Computed values

compound, space group, case, method, remark, result
rhombohedral Hf5Al2C3, R-3m, "uniaxial strain ∥ [11-20]: -3.6%, transverse dimensions constant", PET-OMAD-S (machine-learned potential), -, "energy relative to the unstrained cell 18.54 meV/atom; uniaxial stress, positive in tension -10.89 GPa"
rhombohedral Ge9Si5, R3m, "biaxial ε∥ = -1.6%, (0001) plane", PBE, -, "energy relative to the unstrained cell 6.553 meV/atom; mean in-plane stress, positive in tension -2.997 GPa"
α-vanadia, Pmmn, "under biaxial strain of -3.6% in the (001) plane, other dimensions fixed", MACE-MPA-0+D3(BJ) (machine-learned potential), -, "energy relative to the unstrained cell 30.29 meV/atom; mean in-plane stress, positive in tension -10.76 GPa"
orthorhombic Fe4Co3Ni, Cmmm, "biaxial ε∥ = -1.5%, (001) plane", MEAM (force field), -, "energy relative to the unstrained cell 7.120 meV/atom; mean in-plane stress, positive in tension -6.765 GPa"
orthorhombic ordered W0.5Mo0.5Se2, Pmmn, [001] axis strained uniaxially by -3%, PBE+D3(BJ), -, "energy relative to the unstrained cell 10.88 meV/atom; uniaxial stress, positive in tension -5.990 GPa"
orthorhombic ordered Ge0.5Si0.5O2, Cmmm, "biaxial ε∥ = +0.8%, (001) plane", PBE, -, "energy relative to the unstrained cell 1.221 meV/atom; mean in-plane stress, positive in tension 2.967 GPa"
4H-zinc(II) sulfide, -, "biaxial ε∥ = +1.6%, (0001) plane", PET-MAD-S 1.6 (machine-learned potential), -, "energy relative to the unstrained cell 4.673 meV/atom; mean in-plane stress, positive in tension 2.345 GPa"
orthorhombic CdHgBe3Se5, Imm2, [100] axis strained uniaxially by -1.2%, vdW-DF2, doubtful: it includes the strain energy of another functional's geometry, energy relative to the unstrained cell -11.29 meV/atom